First-principles data

Within HSE06+BSE, MgSnO3 (Cmcm) is found to have a refractive index at λ = 589 nm from the Bethe–Salpeter equation of 1.995.
Within HSE06+BSE, BaPbCl4 (P4/mmm, tetragonal) is found to have a refractive index at λ = 589 nm from the Bethe–Salpeter equation of 2.156.
zinc-blende boron monophosphide (-3.6% biaxial strain in the (111) plane, other dimensions held) was studied in G0W0+BSE, where its refractive index at λ = 589 nm from the Bethe–Salpeter equation equals 3.206. Measurements on unstrained BP (zincblende, F-43m) find a refractive index of 3.1 (300 K).
MgAl2Se2S2 (P2, monoclinic) was studied in HSE06+BSE, where its refractive index at λ = 589 nm from the Bethe–Salpeter equation equals 2.379.
Within HSE06+BSE, MgAs2O6 (P-31m) is found to have a refractive index at λ = 589 nm from the Bethe–Salpeter equation of 1.913.
Within G0W0+BSE, zinc monoxide (ZnO) (P3m1, trigonal) is found to have a refractive index at λ = 589 nm from the Bethe–Salpeter equation of 2.156. Measurements on ZnO (phase not stated) find a refractive index of 2.01 (single value).
Rb2MgSiSe4 (I-42m, tetragonal) was studied in HSE06+BSE, where its refractive index at λ = 589 nm from the Bethe–Salpeter equation equals 2.380.
Within HSE06+BSE, CaGe2O5 (P-1) (+2% biaxial strain in the (100) plane, other dimensions held) is found to have a refractive index at λ = 589 nm from the Bethe–Salpeter equation of 1.915.